S-site Br (Br_S) in HfZrCS (P63mc) (site fraction 1/8) was studied in DFT-PBEsol, where its electronic density of states near the Fermi level (within about 0.4 eV) equals 0.247 states/eV per atom.

Y4Ga2O (I4/mmm) was studied in DFT (LDA), where its electronic density of states near the Fermi level (within about 0.4 eV) equals 0.588 states/eV per atom.

A neutral Y antisite on the Al site (Y_Al) (5-fold site) in Y2PdAuAl4 (Amm2) (supercell size: 32 atoms) was studied in MS-PBEl, where its electronic density of states near the Fermi level (within about 0.4 eV) equals 0.352 states/eV per atom.

V3Te (Pm-3n) was studied in HSEsol, where its electronic density of states near the Fermi level (within about 0.4 eV) equals 0.453 states/eV per atom.

A neutral vacant Ga site (Va_Ga) (next to 2 Ga and 8 Ti) in Ti5Ga3 (C2/c) (supercell size: 32 atoms) was studied in DFT-r2SCAN, where its electronic density of states near the Fermi level (within about 0.4 eV) equals 0.695 states/eV per atom, its near-E_F spin polarization equals 0.31 %, its total spin magnetic moment of the cell equals 16.78 Bohr magnetons and its maximum local spin moment equals 1.019 Bohr magnetons.

Pd2Sn (Pnma) was studied in DFT-r2SCAN, where its electronic density of states near the Fermi level (within about 0.4 eV) equals 0.331 states/eV per atom.

Within DFT-PBEsol, Ge7Si4C3 (R3m) is found to have an electronic density of states near the Fermi level (within about 0.4 eV) of 0.131 states/eV per atom.

Sn-site Pb (Pb_Sn) (site 3 of 4) in ZrMn6AlSn5 (P-6m2) (site fraction 1/15) was studied in DFT-PBEsol, where its electronic density of states near the Fermi level (within about 0.4 eV) equals 0.626 states/eV per atom, its near-E_F spin polarization equals 7.27 %, its total spin magnetic moment of the cell equals 36.27 Bohr magnetons and its maximum local spin moment equals 2.225 Bohr magnetons.

Within HISS, MgScZnIn (F-43m) is found to have an electronic density of states near the Fermi level (within about 0.4 eV) of 0.320 states/eV per atom.

Hf6CN (P-31c) was studied in DFT-HSE06, where its electronic density of states near the Fermi level (within about 0.4 eV) equals 0.515 states/eV per atom, its isotropic shear modulus μ (Hill approximation) equals 80.54 GPa, its Young's modulus (Voigt–Reuss–Hill average) equals 206.0 GPa, its c11 equals 255.8 GPa, its c12 equals 113.7 GPa and its c13 equals 89.38 GPa.

Within optPBE-vdW, La8GeTe4S3 (R-3m) is found to have an electronic density of states near the Fermi level (within about 0.4 eV) of 0.525 states/eV per atom.

Within rMS-RPBEl, the neutral O interstitial (O_i) in NbWCN (Cm) (supercell size: 24 atoms) is found to have an electronic density of states near the Fermi level (within about 0.4 eV) of 0.202 states/eV per atom.

Sn-site Pb (Pb_Sn) in Pd9Sn2Bi (P4/mmm) (site fraction 1/4) was studied in DFT-HSE06, where its electronic density of states near the Fermi level (within about 0.4 eV) equals 0.266 states/eV per atom.

Ga-site Pb (Pb_Ga) in VNiGa (P-6m2) (site fraction 1/12) was studied in HSE12s, where its electronic density of states near the Fermi level (within about 0.4 eV) equals 0.565 states/eV per atom.

A neutral Ti vacancy (site 3 of 6) in Ti6PtNiSi8 (Pm) (32-atom cell) was studied in HISS, where its electronic density of states near the Fermi level (within about 0.4 eV) equals 0.357 states/eV per atom.

Within DFT-r2SCAN, Ca2Ni4InSi3 (P-4m2) is found to have an electronic density of states near the Fermi level (within about 0.4 eV) of 0.567 states/eV per atom.

Si5C (P-3m1) was studied in r2SCAN-L, where its electronic density of states near the Fermi level (within about 0.4 eV) equals 0.078 states/eV per atom.

Al-site Si (Si_Al) in β-Mn-type Mo3Al2C (site fraction 1/8) was studied in DFT-r2SCAN, where its electronic density of states near the Fermi level (within about 0.4 eV) equals 0.588 states/eV per atom.

Au substituting for Pt (site 1 of 2) in Pt3Al (I4/mcm) (1 in 24) was studied in EV93, where its electronic density of states near the Fermi level (within about 0.4 eV) equals 0.496 states/eV per atom.

Within DFT-HSE06, a neutral vacant Pd site (Va_Pd) (11-fold site) in BaPd6Si4 (P-6m2) (supercell size: 33 atoms) is found to have an electronic density of states near the Fermi level (within about 0.4 eV) of 0.328 states/eV per atom.

Te substituting for P in TaCo2P2 (P-3m1) (1 in 12) was studied in DFT-HSE06, where its electronic density of states near the Fermi level (within about 0.4 eV) equals 0.374 states/eV per atom.

The neutral N interstitial (N_i) in MnRhAsO (P4/nmm) (supercell size: 32 atoms) was studied in DFT-r2SCAN, where its electronic density of states near the Fermi level (within about 0.4 eV) equals 0.209 states/eV per atom, its near-E_F spin polarization equals 4.30 %, its total spin magnetic moment of the cell equals 2.142 Bohr magnetons and its maximum local spin moment equals 4.108 Bohr magnetons.

Within DFT-HSE06, a neutral native Hf interstitial (Hf_i) in Hf5Ga2C3 (P-1) (supercell size: 30 atoms) is found to have an electronic density of states near the Fermi level (within about 0.4 eV) of 0.196 states/eV per atom.

Within DFT-PBEsol, W2Si3C5 (Imm2) is found to have an electronic density of states near the Fermi level (within about 0.4 eV) of 0.378 states/eV per atom.